{"formula": "amorphous InGaZnO₄", "case": "O atom (bonded to 2 In, 1 Ga and 1 Zn; 3.41 Å from the defect) at interstitial H (charge -1; as H on metal; nearest metals Zn at 1.7 Å, In at 1.9 Å, Zn at 2.7 Å, In at 2.9 Å and Ga at 3.3 Å)", "xc": "r2SCAN", "remark": "such values missed their lab check; a learned potential made the glass; usually not the lowest form at this charge; includes a lasting rearrangement of the glass", "NQCC C_Q for ¹⁷O [MHz]": 1.44, "electric field gradient asymmetry parameter": 0.83}